Compound; Space group; System; Functional; E_f [eV per atom]
MnFe4N5; I-4m2; -; DFT-PBEsol; -0.3
BaSn2O5; Pbam; -; DFT-r2SCAN; -2.2
YAl(BO3)2; Ibam; -; r²SCAN+rVV10; -3.1
BaRh2Ge2As4; P21/c; spin-restricted; DFT-r2SCAN; -0.5